Simulation summary

Ti6InGaN2 in Fm-3m / HISS (remark: doubtful: the cell and its end members may not have kept one structure) / energy of mixing from Ti3InN and Ti3GaN in the Pm-3m structure: 9.007 meV/atom